Computed values

Formula; System; Functional; Remark; Result
SiI₃OC(CH₃)(CHC(CH₃)(O)) surface species on Si-terminated NiSi₂(111); -; rev-vdW-DF2; "this method missed its lab check; a lower, chelated state may have been missed"; "adsorption energy (negative values indicate binding) -1.96 eV; formation energy referenced to gas-phase CH₄, H₂O, SiH₄, HI and H₂ 0.95 eV"
gaseous Lu(OH)2⁺; singlet, cation of: dihydroxolutetium; ωB97X-D3(BJ); -; "Hirshfeld charge on Lu 1.40 e; net Hirshfeld charge per coordinated OH group -0.20 e"
gas-phase dissociation Si(NHSiMe3) → Si + NHSiMe3; -; CCSD(T)//ωB97X-D3(BJ); not checked against measurements; bond dissociation energy D_0 4.60 eV
Si at the Σ9 (221)[1-10] symmetric tilt grain boundary in fcc Ir; one solute atom per 0.89 nm²; DFT-PBEsol; only its sign in r2SCAN was checked against measurements; Δ(2γ_int) per solute atom in the Rice-Wang model, solute in the as-cleaved position (negative = embrittling) -0.90 eV